With r²SCAN, we obtain for Sc2FeAg [P4/mmm] a ΔH_f of -0.12 eV per atom.
Calculations on YMgNpO6 [P-31c] with r²SCAN yield a formation energy relative to the convex hull of 56 meV atom⁻¹, a cohesive energy per atom of 6.10 eV per atom, a volumetric mass density of 6.22 g/cm^3 and a formation energy with SOC of -3.120 eV per atom.
With r²SCAN, we obtain for TiPdIn2 [P4/mmm] a density of states at the Fermi level of 0.41 per eV per atom.
With HSE06, we obtain for C4H4BrCu3N6 [P-1] a theoretical electronic band gap of 3.46 eV.